When the cell's unreacted Si-H bonds (9, held in place) around the step SiH4(g) → SiH3* + H* (at two bonded surface atoms (bare Ge and bare Ge)) on H-terminated Si(110) (apart from the reaction site) (cell area 1.3 nm²) is calculated with PBEsol Born charges (remark: not checked against measurements; the product may have lower forms; rough, from few k-points), the summed IR stretch intensity (after the step, E ⊥ surface) is 56 km/mol.
When the cell's unreacted O-H bonds (2, held in place) around the step O-H* + Hf(NMe2)4 → O-Hf(NMe2)3* + HNMe2 on (OH + H)/Ge(100)-(2×1) with one pair on every dimer and all pairs oriented alike along the row (cell area 1.3 nm²) is calculated with PBEsol Born charges (remark: not checked against measurements; rough, from few k-points), the pre-reaction IR intensity summed over their stretching modes, with the field perpendicular to the surface is 29 km/mol.
We ran PBEsol Born charges on the cell's unreacted O-H bonds (15, held in place) around the step O-H* + Hf(MeCp)2Me(OMe) → O-Hf(MeCp)2(OMe)* + CH4 on hydroxylated (0001) surface of α-Al2O3 at a bridging OH coverage of 15.3 nm⁻² (cell area 1.4 nm²) (remark: not checked against measurements; rough, from few k-points) and found that its pre-reaction IR intensity summed over their stretching modes, with the field perpendicular to the surface is 101 km/mol.
When the cell's unreacted O-H bonds (5, held in place) around the step O-H* + Hf(MeCp)2Me(OMe) → O-Hf(MeCp)2(OMe)* + CH4 on α-cristobalite SiO2(101) with 4.9 single silanols per nm² (1.6 nm² cell) is calculated with PBEsol Born charges (remark: not checked against measurements; rough, from few k-points), the pre-reaction IR intensity summed over their stretching modes, with the field perpendicular to the surface is 34 km/mol.